{"compound": "AgGe2Te3", "space_group": "P-1", "method": "r2SCAN+rVV10", "bulk modulus K [GPa]": 28}
{"compound": "SnGe2As3", "space_group": "C2/m", "method": "r2SCAN+rVV10", "bulk modulus K [GPa]": 33}
{"compound": "Ga₂GeNa₂S₆", "space_group": "Fdd2", "method": "r2SCAN+rVV10", "bulk modulus K [GPa]": 31}
{"compound": "Li₂S₃U", "space_group": "C2/m", "method": "r²SCAN", "bulk modulus K [GPa]": 42}
{"compound": "ordered CuIn₀.₅Al₀.₅Se₁.₅S₀.₅", "space_group": "P1", "method": "r²SCAN", "bulk modulus K [GPa]": 69}
{"compound": "Cu₆MoO₈", "space_group": "Pm3̄", "method": "r²SCAN", "bulk modulus K [GPa]": 168}
{"compound": "MgTaB4", "space_group": "P6/mmm", "method": "GGA-PBEsol", "bulk modulus K [GPa]": 207}
{"compound": "As₂AuSm", "space_group": "Pnma", "method": "r²SCAN", "bulk modulus K [GPa]": 77}
{"compound": "orthorhombic InS", "space_group": "Pnnm", "method": "r2SCAN+rVV10", "bulk modulus K [GPa]": 35}
{"compound": "CuGa₃Mg₃", "space_group": "C2/m", "method": "r²SCAN", "bulk modulus K [GPa]": 64}
{"compound": "CuV₂", "space_group": "Immm", "method": "r²SCAN", "bulk modulus K [GPa]": 138}
{"compound": "BO₆Sc₃", "space_group": "Cm", "method": "r²SCAN", "bulk modulus K [GPa]": 144}
{"compound": "AuInTe₂", "space_group": "C2/c", "method": "r2SCAN+rVV10", "bulk modulus K [GPa]": 23}
{"compound": "CaS", "space_group": "F-43m", "method": "r²SCAN", "bulk modulus K [GPa]": 42, "expt.": "CaS (oldhamite, Fm-3m): bulk modulus 56.7 GPa (XRD under pressure)"}
{"compound": "SiV₂", "space_group": "Pnma", "method": "GGA-PBEsol", "bulk modulus K [GPa]": 201}
{"compound": "ordered Sr₀.₇₅Ca₀.₂₅O", "space_group": "Imm2", "method": "r²SCAN", "bulk modulus K [GPa]": 79}
{"compound": "Ba5In2Sb6", "space_group": "Pbam", "method": "r2SCAN+rVV10", "bulk modulus K [GPa]": 34}
{"compound": "CuIn₂Sc", "space_group": "I4/mmm", "method": "r²SCAN", "bulk modulus K [GPa]": 81}
{"compound": "K2NiF4-type dibarium stannate", "method": "r2SCAN+rVV10", "bulk modulus K [GPa]": 115}
{"compound": "BiO₆Sr₃", "space_group": "R3̄", "method": "r²SCAN", "bulk modulus K [GPa]": 84}
{"compound": "LuHgPb", "space_group": "Cmmm", "method": "r²SCAN", "bulk modulus K [GPa]": 62}
{"compound": "Gd₂LiO₆Ru", "space_group": "P2₁/c", "method": "r²SCAN", "bulk modulus K [GPa]": 134}
{"compound": "Ge₂InNi₃", "space_group": "P6/mmm", "method": "r²SCAN", "bulk modulus K [GPa]": 144}
{"compound": "Mn₄RhS₈", "space_group": "R3m", "method": "r²SCAN", "bulk modulus K [GPa]": 61}